Crystal; Symmetry; Theory; Remark; Phonon frequency ω of the strongest Raman-active mode with 120 < ω < 400 cm⁻¹ [cm-1]
MgSbF5; C2/c; r2SCAN+rVV10; with a line 91% as strong at 265 cm⁻¹; 219
NaLiHfO3; C2/c; DFT (r2SCAN); with a line 85% as strong at 337 cm⁻¹; 213